DFT results

| Crystal | Case | Functional | Remark | Result |
|---|---|---|---|---|
| SiO₂ with an amorphous structure | reaction Si-O + H2 → Si-H + H-O of one molecule with one Si-O bond, at one 1.64 Å bond picked for a low product, with the attacked Si bonded to 4 O, and the leaving O to 2 Si at an angle of 157° to the bond | r²SCAN+rVV10 | a learned potential made the glass | ΔE_ZPE (free gas + empty glass → pre-reactive complex) 0.12 eV; ZPE of the transition state minus that of the free gas and the empty glass 0.15 eV; zero-point vibrational energy correction to the reaction energy (isolated molecule and bare glass as reactants) 0.24 eV |
| 3-atom Rh cluster adsorbed on H-passivated Si(100)-2×1, one H bonded to every dimer atom | lowest form found, including any reaction with the surface | DFT (PBEsol) | the same calculation in r2SCAN+rVV10 missed its lab check; an atom lies within the surface; it reacts with the surface, and a lower structure may well be missing | energy gain per atom on clustering of isolated adatoms (positive if clustering is favourable) 0.39 eV; ΔE per atom relative to bulk metal 0.29 eV; cohesive energy per atom of the adsorbed cluster, including its bonding to the surface, vs. free atoms (positive = bound) 6.38 eV |